Simulation summary

HSE06 predicts that Cs2RbInF6 (Fm-3m) has a cell volume per atom of 21.7 Å3/atom.
GFN1-xTB (tight binding) predicts that Al2PAs (Pmn2_1) (-2.4% [010] uniaxial strain) has a cell volume per atom of 21.2 Å3/atom.